formula, symmetry, theory, remark, "undoped Seebeck coefficient (best conducting, 300 K) [μV/K]", "undoped Seebeck coefficient (best conducting, 600 K) [μV/K]", "undoped Seebeck coefficient (best conducting, 900 K) [μV/K]", "undoped Seebeck coefficient (second, 300 K) [μV/K]", "undoped Seebeck coefficient (second, 600 K) [μV/K]", "undoped Seebeck coefficient (second, 900 K) [μV/K]"
lanthanum pentaphosphide, "P21/m, monoclinic", r2SCAN+SOC, "The undoped crystal's own electrons and holes change the coefficient by 10 μV/K or more up to 10¹⁸ per cm³ at 300 K, up to 10¹⁹ at 600 K and up to 10²⁰ at 900 K, and the second set's often at heavier doping and lower temperature too. Those values, of which some even have their sign reversed, hang on the gap, and on giving electrons and holes the same relaxation time. r2SCAN usually makes a gap too narrow. HSE06 gives these bands a gap of 0.61 eV", -9, -56, -60, 148, 70, 41